Formula & Symmetry & Case & Theory & Calculated electronic band gap [eV] \\
\hline
Mg$_4$AuCu$_2$Al & C2/m & +0.75% shear strain between [100] and [010] & MS-B86bl & 0.0 \\
InGa2NAsP & Cm & - & DFT-PBEsol & 0.0 \\
VPd7 & Fm-3m & - & PBEsol+DMFT & 0.0 \\
Ag$_4$PbGeS$_6$ & Cm & at 8 GPa & DFT-PBEsol & 0.0 \\